Calculated properties

## In-Ga-O in the amorphous phase (In:Ga at. ratio 2:1), O atom (bonded to 3 In and 1 Ga; 3.87 Å from the defect) at an O vacancy (charge 0; the missing O was bonded to 4 In; nearest metals In at 1.9 Å, In at 2.1 Å, In at 2.2 Å, In at 2.6 Å and In at 3.6 Å)
HSE06 on r2SCAN geometries results
remark: such values missed their lab check; a learned potential made the glass; it may ionize in a larger cell
nuclear quadrupole coupling constant C_Q of ¹⁷O: -2.08 MHz

## amorphous multicomponent oxide with In, Ga and Zn cations in a mole ratio of 2:1:1, O atom (bonded to 2 In and 1 Ga; 3.69 Å from the defect) at an O vacancy (charge +2; the missing O was bonded to 4 In; nearest metals In at 2.1 Å, In at 2.2 Å, In at 2.6 Å, In at 2.9 Å and In at 3.5 Å)
HSE06 on r2SCAN geometries results
remark: such values missed their lab check; a learned potential made the glass
nuclear quadrupole coupling constant C_Q of ¹⁷O: 5.05 MHz

## cubic In2O3, lithium diffusing interstitially, path: the lowest for long-range travel, charge +1
r2SCAN meta-GGA results
remark: not checked against measurements
lowest principal value of the elastic dipole difference, saddle point minus orientation-averaged ground state (positive = expansive): -4.8 eV
middle principal value of the elastic dipole difference between the transition state and the orientational average of the ground state, positive for expansion: 0.8 eV
max. principal value of the migration dipole tensor, transition state minus orientational average of the ground state (> 0 for expansion): 2.3 eV

## bare α-Al2O3 (0001) substrate, C atom (bonded to 3 H and C; one of 2 alike) of intact adsorbed iPrOH, adsorbed at a surface density of 0.73 × 10¹⁴ per cm²
r2SCAN on r2SCAN+rVV10 geometries results
ground-state QTAIM charge of C: 0.01 e
Bader charge on core-ionised C, counting the hole's positive charge: -1.14 e
Bader electrons gained by the adsorbate upon core-hole creation (overestimates the charge transfer): 0.07
range of initial-state C 1s core-level shifts among like atoms (max − min): 0.18 eV

## benzaldehyde adsorbed on amorphous HfO2 with 6.7 OH per nm², not dissociated, surface concentration 0.84E14 cm-2
r2SCAN+rVV10 results
remark: one small patch, and a learned potential made the glass
shortest interfacial O-Hf bond, adsorbate O to substrate Hf: 2.36 angstrom
largest-magnitude change in C-O bond length on adsorption (signed): 0.021 angstrom
largest C-C bond length change upon adsorption: -0.019 angstrom
largest-magnitude change in C-H bond length on adsorption (signed): -0.015 angstrom

## C2 adsorbed on Al-terminated RuAl(100)
rev-vdW-DF2 results
nearest-neighbour C_ads–Al_surf distance: 1.97 angstrom
C–C bond distance in the adsorbate: 1.29 angstrom

## α-cristobalite SiO2(101) with 4.9 single silanols per nm², reaction O-SiMe3* + Al2Me6 → O-Al2Me5* + SiMe4 (inhibitor's displacement; following O-H* + SiMe3(NMe2) → O-SiMe3* + HNMe2; the grafted Si is bonded to one O of the surface), 1.63 nm² cell
r2SCAN+rVV10 results
Bader net atomic charge on the reacting O atom, transition state: -1.70 e
Bader net atomic charge on the reacting Si atom, transition state: 2.83 e
Bader net atomic charge on the reacting Al atom, transition state: 2.44 e

## amorphous multicomponent oxide with In, Ga and Zn cations in a mole ratio of 1:1:4, O atom (bonded to 3 In and 1 Zn; 3.76 Å from the defect) at interstitial H (charge -1; as a hydroxyl; nearest metals In at 2.4 Å, Zn at 2.5 Å, In at 2.6 Å, Zn at 2.6 Å and Ga at 3.5 Å)
r2SCAN meta-GGA results
remark: not checked against measurements; a learned potential made the glass; it may ionize in a larger cell; metals trap two of the electrons, and in HSE06 such forms are almost never as stable as charge +1; without the cell's charged background, about 0.2 eV higher per unit of positive charge; with the core hole its sign may differ
initial-state O 1s core-level shift (CLS) from the mean O binding energy in the defect-free film: -0.21 eV
initial-state contribution to the O 1s binding energy shift, referenced to the same atom with no defect present: 0.10 eV

## electron-attachment-induced cleavage of vapor-phase HCOF into neutral CHF and the atomic oxygen anion
ωB97M-V//ωB97X-D3(BJ) results
remark: not checked against measurements
thermochemical threshold at 0 K: 6.50 eV

## e + CH2FI → I + CH2F+ + 2e (dissociative ionization, gas phase)
CCSD(T)//ωB97X-D3(BJ) results
thermochemical threshold at 0 K: 11.21 eV

## bare Ge(100), with buckled dimers (p(2×2)), reaction PH3 → PH2* + H*, 1.28 nm² cell, gas at 10 Pa
transition-state theory on rev-vdW-DF2//r2SCAN+rVV10 results
remark: this method missed its lab check on sticking probabilities; a by-product's leaving isn't counted; a lower path may exist; the product can fall back, so it assumes a further step that takes 1 s
log10(net TOF / s⁻¹) at 150 °C, without competing reactions: 0.7
log10(net TOF / s⁻¹) at 250 °C, without competing reactions: -1.6
log10(net TOF / s⁻¹) at 350 °C, without competing reactions: -3.1
log10(net TOF / s⁻¹) at 450 °C, without competing reactions: -4.2

## β-Si3N4 in P6_3/m, #176, V_N-H_i associate, q = -1, S = 1/2, 3-fold coordinated N site with a mean Si–N distance of 1.74 Å, approximate C1 symmetry
DD-PBE0 on HSE06 geometries results
remark: this charge is never the stable one
N↑ − N↓ summed over all H atoms: 0.09 electrons
N↑ − N↓ summed over all N atoms: 0.27 electrons
N↑ − N↓ summed over all Si atoms: 0.65 electrons

## gas-phase dissociative ionization e⁻ + GeCl3(SMe) → GeCl3 + SMe⁺ + 2 e⁻
r2SCAN-D4//ωB97X-D3(BJ) results
remark: not checked against measurements
thermochemical threshold at 0 K: 11.96 eV

## CH3 adsorbed on Al/Rh-terminated RhAl(110)
RPBE//rev-vdW-DF2 results
remark: the same calculation in rev-vdW-DF2 missed its lab check on binding energies
ΔG_ads (harmonic approximation, 200 °C, 10 Pa): -0.13 eV
ΔG_ads (harmonic approximation, 300 °C, 10 Pa): 0.11 eV
ΔG_ads (harmonic approximation, 400 °C, 10 Pa): 0.35 eV

## decomposition SiCl2F* → SiCl2* + F* over MnP-structured RhSi (011), Si termination, axes b < a < c
harmonic transition-state theory on r2SCAN+rVV10//rev-vdW-DF2 results
remark: the same calculation in rev-vdW-DF2 missed its lab check on barriers
log10 of the forward rate coefficient in s⁻¹ at 200 °C: 9.2
log10 of the forward rate coefficient in s⁻¹ at 300 °C: 9.8
log10 of the forward rate coefficient in s⁻¹ at 400 °C: 10.2
lg(k_rev/s⁻¹) at 300 °C, site-normalised, unit coverages: 5.3

## gas-phase ion-pair formation e⁻ + SiH3(iBu) → SiH2(iBu)⁺ + H⁻ + e⁻
CCSD(T)//ωB97X-D3(BJ) results
remark: not checked against measurements
thermochemical threshold at 0 K: 9.98 eV

## loss of one H atom from adsorbed SiH4 to the Ru(0001) surface, leaving SiH3* and H*, at a silicon precoverage of 11.8 atoms per nm², simulation cell of 1.02 nm² in the surface plane
rev-vdW-DF2 results
remark: not checked against measurements; an adsorbed state may be short-lived; the surface itself rearranges; the layer rearranges into a lower form than its reference; the layer has a lower arrangement that the search missed
ΔEr (each adsorbed species calculated separately): -1.48 eV

## otherwise unpassivated Si(001)-2×1 surface, band of the Si-Cl stretch of Cl bonded to Si (mixed with the motion of the slab's own bonds; one mode per cell) at the reacting site before the step Cl* + H* → HCl(g) (at neighbouring atoms of two dimers in one row (Si-Cl and Ge-H)), lateral cell size 2.4 nm²
r2SCAN+rVV10 results
remark: not checked against measurements; this method's intensities are noisy on Si and Ge, and weak ones by twofold or more
IR intensity per cell with the field normal to the surface: 26 km/mol

## strontium-doped tetragonal Hf0.5Zr0.5O2 (space group P42/nmc) with Sr on 9.38% of its cation sites and compensating vacancies on 4.69% of its O sites, fully relaxed, single Zr15Hf14Sr3O61 SQS
HSE06 on r2SCAN+rVV10 geometries results
remark: not checked against measurements; the tetragonal cell is distorted, and is tetragonal only on average; nearer to cubic than to tetragonal
E_HOMO − E_HOMO(polar Pca2_1 phase), anion-aligned: 0.01 eV
conduction-band-minimum shift from the polar Pca21 phase's value, anion-aligned: 0.28 eV

## Al,Ge-codoped t-ZrO2 (P42/nmc) with 6.25% Al and 3.12% Ge on the cation sublattice and 1.56% of O sites vacant for charge compensation, fully relaxed, single Zr29Al2GeO63 SQS
HSE06 on r2SCAN+rVV10 geometries results
remark: the same calculation in r2SCAN+rVV10 missed its lab check; the polar phase is strongly distorted
relative energy with respect to the ferroelectric Pca2_1 phase: -22.4 meV per formula unit

## the gas-phase dissociative electron attachment e⁻ + AlHCl → AlH + Cl⁻
r2SCAN-D4//ωB97X-D3(BJ) results
remark: not checked against measurements
thermochemical threshold at 0 K: 0.42 eV

## amorphous organosilicate dielectric (SiCOH) containing one -CH3 group per silicon atom (simulated as Si22C22O33H66), reaction Si-O + HCl → Si-Cl + H-O of one molecule with one Si-O bond, at one 1.64 Å bond picked for a low transition state, with the attacked Si bonded to O at 1.62, O at 1.64, O at 1.65 and C at 1.84 Å, and the leaving O to 2 Si at an angle of 127° to the bond, at the transition state
r2SCAN+rVV10 results
remark: the glass is a bond-switching model
separation between the Si under attack and the departing O: 2.10 angstrom
d(Si–Cl) between the attacked atom and the Cl from the molecule: 2.28 angstrom
d(Cl_molecule–H_transferred): 2.11 angstrom
d(O_leaving–H_transferred): 0.98 angstrom

## Si2N2O in Cmc2_1, #36, V_O-V_Si associate, charge -3, spin 1/2, about C1 symmetry, nucleus: O with 2 Si at 1.63 Å, 3.75 Å from the atom with the most spin
PBEsol on HSE06 geometries results
¹⁷O Fermi contact term: -5.77 MHz
anisotropic ¹⁷O hyperfine coupling constant b (A∥ = a + 2b): -0.39 MHz
oxygen-17 quadrupole coupling constant (QCC): -5.18 MHz
N↑ − N↓ in the atom's Voronoi cell: 0.003 electrons

## P21/c monoclinic phase of HfO2 with Yb dopants at 18.8% of cation sites and charge-neutralizing O vacancies at 4.69% of sites, fully relaxed, single Hf26Yb6O61 SQS
DFT-LDA results
remark: not checked against measurements; 4f levels left out
calculated electronic band gap (counting any defect levels): 3.65 eV

## anatase TiO2 with 2 Al for Ti and 1 O vacancy in 8 formula units, lowest arrangement found, (101) film at -2% biaxial strain, space group P-1, the ideal anatase cell's axes
PBEsol on r2SCAN+rVV10 geometries results
remark: not checked against measurements; the anatase cell is partly reconstructed; functionals give different space groups; for one orientation of the dopants
site-averaged aa component of the O Born effective charge tensor: -2.50 e
⟨Z*bb⟩ of O: -2.46 e
mean Z*cc(O): -2.49 e

## rock salt ZnO with Sr on 16.7% of the cation sites, stress-free, one quasi-random Zn40Sr8O48 cell
DFT (PBEsol) results
remark: not checked against measurements
a-axis lattice parameter: 4.482 angstrom

## fourth intermediate in the aqueous cleavage of the Ge-O bond of Ge(OH)F2-OGe(OH)3 (a cluster model of GeO2) by H3PO4, 3 further explicit waters, etchant at 1 mol/L, associative path; at this point: adduct
B3LYP-D4/C-PCM results
distance between the central Ge and the leaving O: 2.176 angstrom

## BiAlO3 (perovskite), unstressed R3c structure, pseudo-cubic axes ordered a ≤ b ≤ c
DFT-LDA results
remark: not checked against measurements
mean metal–anion–metal bridging angle between octahedra: 163.2 deg
max. cell-angle deviation from 90°: 0.3 deg

## Ir(CH2CHCH2)(CO)2* → Ir(CH2CHCH2)(CO)* + CO* on Si-terminated IrSi(011) (b < a < c)
harmonic transition-state theory on optB88-vdW//rev-vdW-DF2 results
remark: the same calculation in rev-vdW-DF2 missed its lab check on barriers; the barrier may be too low, as DFT didn't follow the whole path
log10 of the forward rate coefficient in s⁻¹ at 200 °C: 6.6
log10 of the forward rate coefficient in s⁻¹ at 300 °C: 7.7
log10 of the forward rate coefficient in s⁻¹ at 400 °C: 8.4
lg(k_rev/s⁻¹) at 300 °C, site-normalised, unit coverages: 5.3

## substitutional Nb on the W site next to Se vacancy in freestanding 2H-WSe2 monolayer
HSE06 hybrid DFT results
remark: such sites, shapes and spins missed their lab check
M_tot (spin only, q = -1): 0.0 Bohr magnetons
nearest-neighbour Nb–Se distance in charge state -1: 2.55 angstrom
QB(Nb) at q = -1: 1.39 e

## bare Cu(111) vs. methylated amorphous SiO2 standing in for SiOCH, σ(Si-CH3) = 2.8 nm⁻², σ(OH) = 1.4 nm⁻², initial uptake of pentakis(dimethylamido)tantalum after the inhibitor acetic acid (100 Pa; a full layer wherever it stays), precursor partial pressure 10 Pa
transition-state theory on optB88-vdW//r2SCAN+rVV10 (no better than guessing on published processes) results
remark: r2SCAN+rVV10 missed its lab check on sticking probabilities; first steps on ideal surfaces, not a film's selectivity; one patch of a glass that a learned potential made; the limits are for a further step that takes 1 s or no time; the slab may have a lower form; this approach missed its lab check on selectivity; uptake on Cu(111) is rough
lower limit of log10 r_uptake(Cu(111)) − log10 r_uptake(SiOCH) at 150 °C: -24.4
lower limit of log10 r_uptake(Cu(111)) − log10 r_uptake(SiOCH) at 250 °C: -19.7
lower limit of log10 r_uptake(Cu(111)) − log10 r_uptake(SiOCH) at 350 °C: -16.5
upper limit of the common logarithm of the uptake rate on Cu(111) divided by that on SiOCH, 150 °C: -15.1
upper limit of the common logarithm of the uptake rate on Cu(111) divided by that on SiOCH, 250 °C: -12.2
upper limit of the common logarithm of the uptake rate on Cu(111) divided by that on SiOCH, 350 °C: -10.2

## reaction Mo((CH3)3CN)2(NH2)* → Mo((CH3)3CNH)((CH3)3CN)(NH)* on Mo/N-terminated β-Mo2N(001)
RPBE//rev-vdW-DF2 results
remark: the program warned about an electronic state
intrinsic activation energy of the surface step, from the adsorbed reactant: 1.27 eV